DFT results

## InGaZnO₄ (amorphous, low density, 5.53 g/cm³), O atom (bonded to 1 In and 2 Zn; 3.78 Å from the defect) at interstitial H (charge +1; as a hydroxyl; nearest metals Zn at 2.5 Å, Zn at 2.5 Å, In at 2.8 Å, Zn at 3.4 Å and In at 3.5 Å)
LAK on r2SCAN geometries results
remark: such values missed their lab check; a learned potential made the glass
¹⁷O quadrupole coupling constant (C_Q): 4.35 MHz